First-principles data

Formula; Case; Method; Remark; Result
Zn–Cd pair (neutral atoms, isolated); zero of energy at infinitely separated atoms, lowest electronic state obtained; scalar-relativistic CCSD(T); not checked against measurements; "two-body interaction energy at 1.5 Å separation 19.05 eV; two-body interaction energy at 1.6 Å separation 12.74 eV; two-body interaction energy at 1.8 Å separation 5.865 eV; two-body interaction energy at 2 Å separation 2.784 eV; two-body interaction energy at 2.2 Å separation 1.350 eV; two-body interaction energy at 2.4 Å separation 0.662 eV"
C–Xe pair (neutral atoms, isolated); zero of energy at infinitely separated atoms, lowest electronic state obtained; scalar-relativistic r2SCAN; not checked against measurements; "two-body interaction energy at 1 Å separation 71.61 eV; two-body interaction energy at 1.1 Å separation 46.64 eV; two-body interaction energy at 1.2 Å separation 29.98 eV; two-body interaction energy at 1.3 Å separation 19.08 eV; two-body interaction energy at 1.4 Å separation 12.04 eV; two-body interaction energy at 1.5 Å separation 7.520 eV"
an isolated pair of neutral N and Zn atoms; lowest electronic state found, relative to the separate atoms; scalar-relativistic r2SCAN; not checked against measurements; "two-body interaction energy at 0.4 Å separation 840.9 eV; two-body interaction energy at 0.45 Å separation 588.0 eV; two-body interaction energy at 0.5 Å separation 417.8 eV; two-body interaction energy at 0.6 Å separation 223.5 eV; two-body interaction energy at 0.7 Å separation 128.2 eV; two-body interaction energy at 0.8 Å separation 77.16 eV"
an isolated pair of neutral H and Cl atoms; lowest electronic state found, relative to the separate atoms; scalar-relativistic ωB97M-V; not checked against measurements; "two-body interaction energy at 0.05 Å separation 3523.4 eV; two-body interaction energy at 0.07 Å separation 2260.3 eV; two-body interaction energy at 0.1 Å separation 1354.0 eV; two-body interaction energy at 0.125 Å separation 955.1 eV; two-body interaction energy at 0.15 Å separation 706.1 eV; two-body interaction energy at 0.2 Å separation 427.6 eV"
Ru–Bi pair (neutral atoms, isolated); zero of energy at infinitely separated atoms, lowest electronic state obtained; scalar-relativistic PBE0; "not checked against measurements; lacks spin-orbit coupling, which matters here"; "two-body interaction energy at 2 Å separation 1.609 eV; two-body interaction energy at 2.2 Å separation -0.861 eV; two-body interaction energy at 2.4 Å separation -1.639 eV"
an isolated pair of neutral Cr and Ag atoms; lowest electronic state found, relative to the separate atoms; scalar-relativistic CCSD(T); not checked against measurements; "two-body interaction energy at 1.3 Å separation 35.99 eV; two-body interaction energy at 1.4 Å separation 23.24 eV; two-body interaction energy at 1.5 Å separation 15.00 eV; two-body interaction energy at 1.6 Å separation 9.619 eV; two-body interaction energy at 2 Å separation 0.440 eV; two-body interaction energy at 2.2 Å separation -0.825 eV"
He–Mo pair (neutral atoms, isolated); zero of energy at infinitely separated atoms, lowest electronic state obtained; scalar-relativistic LDA; not checked against measurements; "two-body interaction energy at 0.07 Å separation 9954.7 eV; two-body interaction energy at 0.1 Å separation 5810.9 eV; two-body interaction energy at 0.125 Å separation 4021.6 eV; two-body interaction energy at 0.15 Å separation 2913.6 eV; two-body interaction energy at 0.2 Å separation 1697.5 eV; two-body interaction energy at 0.25 Å separation 1099.9 eV"
Si–Hg pair (neutral atoms, isolated); zero of energy at infinitely separated atoms, lowest electronic state obtained; scalar-relativistic CCSD(T); not checked against measurements; "two-body interaction energy at 1.8 Å separation 3.801 eV; two-body interaction energy at 2 Å separation 1.112 eV; two-body interaction energy at 2.2 Å separation 0.020 eV; two-body interaction energy at 2.4 Å separation -0.390 eV"
Pd–Ta pair (neutral atoms, isolated); zero of energy at infinitely separated atoms, lowest electronic state obtained; scalar-relativistic LDA; "not checked against measurements; lacks spin-orbit coupling, which matters here"; "two-body interaction energy at 1.1 Å separation 137.5 eV; two-body interaction energy at 1.2 Å separation 83.15 eV; two-body interaction energy at 1.3 Å separation 49.33 eV; two-body interaction energy at 1.4 Å separation 28.24 eV; two-body interaction energy at 1.5 Å separation 15.12 eV; two-body interaction energy at 1.6 Å separation 7.008 eV"
Ne–Se pair (neutral atoms, isolated); zero of energy at infinitely separated atoms, lowest electronic state obtained; scalar-relativistic r2SCAN; not checked against measurements; "two-body interaction energy at 1 Å separation 51.70 eV; two-body interaction energy at 1.1 Å separation 32.02 eV; two-body interaction energy at 1.2 Å separation 20.34 eV; two-body interaction energy at 1.3 Å separation 13.26 eV; two-body interaction energy at 1.4 Å separation 8.889 eV; two-body interaction energy at 1.5 Å separation 6.156 eV"
an isolated pair of neutral C and Pb atoms; lowest electronic state found, relative to the separate atoms; scalar-relativistic CCSD(T); "not checked against measurements; lacks spin-orbit coupling, which matters here"; "two-body interaction energy at 0.8 Å separation 159.1 eV; two-body interaction energy at 0.9 Å separation 97.80 eV; two-body interaction energy at 1 Å separation 60.86 eV; two-body interaction energy at 1.1 Å separation 37.75 eV; two-body interaction energy at 1.2 Å separation 22.92 eV; two-body interaction energy at 1.3 Å separation 13.29 eV"
an isolated pair of neutral C and Ga atoms; lowest electronic state found, relative to the separate atoms; scalar-relativistic r2SCAN; not checked against measurements; "two-body interaction energy at 0.9 Å separation 45.91 eV; two-body interaction energy at 1 Å separation 28.63 eV; two-body interaction energy at 1.1 Å separation 17.16 eV; two-body interaction energy at 1.2 Å separation 9.604 eV; two-body interaction energy at 1.3 Å separation 4.705 eV; two-body interaction energy at 1.4 Å separation 1.609 eV"